{"compound": "titanium gallium carbide Ti2GaC", "space_group": "R-3m", "system": "(11-20) slab, 7.6 Å film", "method": "PBEsol", "mean density of states in a window of roughly ±0.2 eV centred on E_F [states/eV per atom]": 0.750}
{"compound": "Heusler Rh2NiSn (110)", "system": "4.3 Å film", "method": "PBEsol", "E_surf [J m-2]": 1.7}
{"compound": "Ag8Sn3 intermetallic", "space_group": "C2/m", "system": "(100) slab, 4.5 Å film", "method": "optB88-vdW", "remark": "doubtful: it includes the strain energy of another functional's geometry", "E_surf [J m-2]": 0.8}
{"compound": "strontium palladium bismuth antimonide Sr4Pd8Bi3Sb", "space_group": "Fmm2", "method": "PBEsol", "mean density of states in a window of roughly ±0.4 eV centred on E_F [states/eV per atom]": 0.478, "enthalpy of mixing ΔH_mix from the Pmmn end members SrPd2Bi and SrPd2Sb [meV atom⁻¹]": -0.007}
{"compound": "Ba2Mg3AlGe4", "space_group": "P-4m2", "method": "vdW-DF-C09", "remark": "doubtful: it includes the strain energy of another functional's geometry", "formation enthalpy [eV/atom]": -0.5}
{"compound": "Cd7ZnSe5Te3", "space_group": "Pm", "system": "P substituting for Se (site 2 of 5), 1 in 10", "method": "LDA", "remark": "doubtful: it includes the strain energy of another functional's geometry", "energy of substitution [eV]": 1.7}
{"compound": "MgLaSi2", "space_group": "I41/amd", "method": "r²SCAN", "mean density of states in a window of roughly ±0.4 eV centred on E_F [states/eV per atom]": 0.240}
{"compound": "Fe4Pd4Ni intermetallic", "space_group": "I4/mmm", "system": "(100) slab, 8.0 Å film", "method": "r²SCAN", "net spin moment [μB/atom]": 1.6}
{"compound": "zinc-blende CdSe", "space_group": "F-43m", "system": "Ti_Cd, 1 in 16", "method": "GAM", "remark": "doubtful: it includes the strain energy of another functional's geometry", "energy of substitution [eV]": 0.7}
{"compound": "hafnium platinum sulfide HfPt2S6", "space_group": "R-3", "system": "sheet, 3 layers", "method": "r2SCAN+D3(BJ)", "CBM depth below vacuum [eV]": 4.8}
{"compound": "SrSiAs2 (110)", "space_group": "I-42d", "system": "5.0 Å film", "method": "GW (G0W0 from r2SCAN)", "computed lowest direct bandgap [eV]": 2.821}
{"compound": "Ba2WO3F4", "space_group": "Cc", "system": "As_O (site 3 of 3), 1 in 12", "method": "WC", "remark": "doubtful: it includes the strain energy of another functional's geometry", "energy of substitution [eV]": 7.2}
{"compound": "Sc2Pt2Ga intermetallic", "space_group": "Immm", "method": "PBEsol", "mean density of states in a window of roughly ±0.4 eV centred on E_F [states/eV per atom]": 0.659}
{"compound": "In3Ga3P2As4", "space_group": "P1", "method": "MS0", "computed largest spacing between adjacent energy levels near the Fermi level [eV]": 0.209, "computed HOMO-LUMO gap [eV]": 0.209}
{"compound": "TaWMo4 intermetallic", "space_group": "Cmmm", "system": "(100) slab, 4.5 Å film", "method": "r²SCAN", "E_surf [J m-2]": 3.0}
{"compound": "HRhS2", "system": "sheet", "method": "vdW-DF3-opt2", "ionization potential (IP) [eV]": 5.7}
{"compound": "potassium copper selenide KCu3Se2", "space_group": "C2/m", "system": "V_Se⁰ (6-fold site), 36-atom cell, from the pure elements", "method": "PET-OMAD-S (machine-learned potential)", "formation energy E_f [eV]": 2.2}
{"compound": "GdPt2Si2", "space_group": "P4/nmm", "system": "(100) surface, 8.3 Å film", "method": "HSE06", "remark": "doubtful: it includes the strain energy of another functional's geometry", "E_surf [J m-2]": 1.4}
{"compound": "TiNb3C2N2", "space_group": "I4/mmm", "system": "(100) surface, 4.4 Å film", "method": "optB88-vdW", "remark": "doubtful: it includes the strain energy of another functional's geometry", "E_surf [J m-2]": 1.7}
{"compound": "molybdenum oxide MoO2", "space_group": "Fm-3m", "system": "(311) slab, 8.9 Å film", "method": "LDA", "remark": "doubtful: it includes the strain energy of another functional's geometry", "E_surf [J m-2]": 1.7}
{"compound": "Co2PtNi8 intermetallic", "space_group": "C2/m", "system": "(100) slab, 12.3 Å film", "method": "HSE06", "work function φ [eV]": 4.0}
{"compound": "MgHf2O5", "space_group": "Cmcm", "system": "(001) surface, 5.2 Å film", "method": "PBEsol", "CBM depth below vacuum [eV]": 2.2}
{"compound": "silver arsenide Ag8As", "space_group": "I4/mmm", "system": "(100) slab, 13.0 Å film", "method": "LDA", "mean density of states in a window of roughly ±0.2 eV centred on E_F [states/eV per atom]": 0.359}
{"compound": "CsCl-type MnPd", "observed": "MnPd (CuAuI type, P4/mmm): ordered moment = 4.4 μB (for Mn, 298 K, neutron diffraction)", "method": "AM05", "remark": "not the ground state", "mean density of states in a window of roughly ±0.4 eV centred on E_F [states/eV per atom]": 0.592, "degree of spin polarisation around E_F [%]": -44.65, "maximum spin magnetic moment on a single atom [μB]": 3.876}
{"compound": "indium hafnium oxide In2HfO5", "space_group": "Cmcm", "system": "(001) slab, 5.4 Å film", "method": "HSE06", "computed electronic band gap [eV]": 2.9}
{"compound": "LaMnSbO6", "space_group": "P312", "method": "SevenNet-l3i5 (machine-learned potential)", "bulk modulus B_0 [GPa]": 130}
{"compound": "AgZn2Ga intermetallic", "space_group": "P4/mmm", "system": "Co_Zn, 1 in 16", "method": "BEEF-vdW", "remark": "doubtful: it includes the strain energy of another functional's geometry", "energy of substitution [eV]": 0.0}
{"compound": "InAl2BP4", "space_group": "Pm", "system": "Sn_P (site 4 of 4), 1 in 16", "method": "HSE06", "remark": "doubtful: it includes the strain energy of another functional's geometry", "energy of substitution [eV]": 1.0}
{"compound": "scandium germanide ScGe2", "space_group": "Cmcm", "system": "(100) slab, 7.7 Å film", "method": "PBEsol", "⟨d_NN⟩ [Å]": 2.687, "height difference between the highest and lowest nuclei in the film [Å]": 6.076, "shortest interatomic distance [Å]": 2.589}
{"compound": "K2MgC2O6", "space_group": "R-3m", "system": "V_C⁰, 44-atom cell, from the pure elements", "method": "MACE-MPA-0 (machine-learned potential)", "formation energy E_f [eV]": 9.8}
{"compound": "strontium calcium phosphide Sr2CaP4", "space_group": "Cc", "system": "Ca_i⁰, 28-atom cell, from the pure elements", "method": "r²SCAN", "formation energy E_f [eV]": 1.5}
{"compound": "magnesium titanium oxide Mg2TiO4", "space_group": "P-1", "method": "PBEsol", "hole effective mass (harmonic mean over directions) [m0]": 0.870}